Within r2SCAN meta-GGA, Rh$_4$MnSr$_2$Sb$_3$ (space group P$\bar{4}$m2) is found to have a net magnetic moment of 0.0 μB per atom.
Within r2SCAN+rVV10, Tc$_2$YO$_8$ (space group P$\bar{3}$m1) is found to have a nearest neighbours (Tc–O) of 1.70 Å and a nearest neighbours (Y–O) of 2.24 Å.
Co$_8$NbSc$_3$ (space group R3m) was studied in r2SCAN meta-GGA, where its magnetisation equals 0.60 T and its spin polarisation at Fermi level equals -32 %.
VWPt14 (space group P4/mmm) was studied in r2SCAN meta-GGA, where its sizes of spin moments (with spin-orbit coupling, V) equals 1.45 μB.